Computed values

PBEsol predicts that the cubic CsKSiH6 (110) surface (space group F-43m) (8.6 Å film) has a computed minimum direct energy gap of 2.135 eV.

GW (G0W0@r2SCAN) gives the monoclinic In3P2As (100) surface (space group C2) (6.3 Å film) a computed minimum direct energy gap of 1.661 eV.

HISS gives ScCuOS (space group P4/nmm) a computed minimum direct energy gap of 3.234 eV.

HSEsol+SOC gives the orthorhombic PbO2 (100) surface (space group Pnma) (4.1 Å film) a computed minimum direct energy gap of 1.236 eV.

sX-LDA predicts that monoclinic RbAuSeS2 (space group C2/c) has a computed minimum direct energy gap of 2.206 eV.

TASK predicts that the orthorhombic Li9BiSb2 (001) surface (space group Immm) (20.8 Å film) has a computed minimum direct energy gap of 1.965 eV.

mBEEF gives the tetragonal CdZn4Se4Te (100) surface (space group I-4m2) (4.1 Å film) a computed minimum direct energy gap of 2.323 eV.

HSE06 predicts that the orthorhombic SrI2 (010) surface (space group Pbca) (22.7 Å film) has a computed minimum direct energy gap of 4.596 eV.

HISS gives the tetragonal KLiS (100) surface (space group P4/nmm) (4.3 Å film) a computed minimum direct energy gap of 3.032 eV.

HSE06 predicts that a (010) surface slab of Ba3In2Bi4 (about 7 Å thick (on the ordered crystal's own axes), with Al for the outermost In) has a computed minimum direct energy gap of 0.628 eV.

SG4 predicts that the rhombohedral AlB3As4 (11-20) surface (space group R3m) (7.0 Å film) has a computed minimum direct energy gap of 0.858 eV.

HSEsol predicts that the monoclinic In3GaAl2N6 (100) surface (space group C2) (14.9 Å film) has a computed minimum direct energy gap of 2.010 eV.

PBEsol+D3 predicts that trigonal MgCd2S2Te (space group P3m1) has a computed minimum direct energy gap of 0.234 eV.

vdW-DF3-opt1 predicts that the (100) surface of Cs2PtH4 (space group P42/mnm) (9.1 Å film) has a computed minimum direct energy gap of 2.878 eV.

r2SCAN gives the orthorhombic MgCd2Se3 (010) surface (space group Imm2) (19.2 Å film) a computed minimum direct energy gap of 1.938 eV.

HISS gives the (11-20) surface of Cd2Zn3S2Se3 (space group R3m) (6.0 Å film) a computed minimum direct energy gap of 3.169 eV.